Computed values

PBEsol run on hafnium diselenide (HfSe2), sheet, in the HfS2 lattice finished: E_vac − E_VBM = 5.19 eV
PBEsol run on WTa [Cmmm], -0.75% axial strain in the [001] direction finished: cell volume per atom = 16.5 Å³/atom